Calculated properties

1. thiospinel CoRh2S4 [Fd-3m]: r2SCAN meta-GGA magnetization M 0.0 Bohr magnetons per atom
2. SbB$_3$O$_6$ [C2]: r²SCAN+D4 E$_f$ -2.3 eV per atom
3. CuAlSi$_2$O$_6$ [C2/c]: r2SCAN meta-GGA magnetization M 0.0 Bohr magnetons per atom
4. RbKGe2Cl6 [P21]: r²SCAN+rVV10 atomic volume 28 A^3/atom